Simulation summary

HSE06 on r2SCAN geometries gives an O atom (bonded to 1 Ga and 2 Zn; 2.51 Å from the defect) at an O vacancy (charge +2; the missing O was bonded to 2 In and 2 Zn; nearest metals Zn at 2.1 Å, In at 2.3 Å, In at 2.4 Å, Zn at 2.6 Å and Ga at 3.2 Å) in InGaZnO4 in the amorphous state (remark: such values missed their lab check; a learned potential made the glass) a ¹⁷O C_Q of 5.70 MHz.